{"formula": "Ta4W3Rh", "sg": "Pmmm", "xc": "r2SCAN", "Ta–W nearest-neighbor distance [angstrom]": 2.74, "Ta–Rh nearest-neighbor distance [angstrom]": 2.78}
{"formula": "tetragonal BaCd2F7", "sg": "I4/mmm, no. 139", "xc": "r2SCAN", "imaginary part of the dielectric constant due to interband transitions at 0.5 eV": 13, "imaginary part of the dielectric constant due to interband transitions at 0.75 eV": 3.4, "imaginary part of the dielectric constant due to interband transitions at 1 eV": 1.9, "imaginary part of the dielectric constant due to interband transitions at 1.25 eV": 1.2, "imaginary part of the dielectric constant due to interband transitions at 1.5 eV": 0.76, "imaginary part of the dielectric constant due to interband transitions at 2 eV": 0.29}
{"formula": "RhPdGe2", "sg": "P21/m", "xc": "r2SCAN", "4d orbital population per Rh atom (occupied states)": 8.4, "occupied Rh 4d band center relative to the Fermi level [eV]": -2.96, "4d orbital population per Pd atom (occupied states)": 9.2, "occupied Pd 4d band center relative to the Fermi level [eV]": -3.80, "4s orbital population per Ge atom (occupied states)": 1.4, "occupied Ge 4s band center relative to the Fermi level [eV]": -9.02}
{"formula": "tetragonal AuOTeY", "sg": "P4/nmm, no. 129", "xc": "r2SCAN", "4d orbital population per Y atom (occupied states)": 1.4, "centre of gravity of the occupied Y 4d states with respect to the top of the valence band [eV]": -4.38, "5d orbital population per Au atom (occupied states)": 9.8, "centre of gravity of the occupied Au 5d states with respect to the top of the valence band [eV]": -4.20, "2p orbital population per O atom (occupied states)": 4.9, "centre of gravity of the occupied O 2p states with respect to the top of the valence band [eV]": -4.35}